First-principles data

Q: What does DFT (r2SCAN) give for F on O's site next to interstitial H in alpha-Al2O3 (R-3c) (charge 0)?
A: The atoms-in-molecules (AIM) charge of one aluminum atom 4.7 Å from the defect's center is 2.51 e.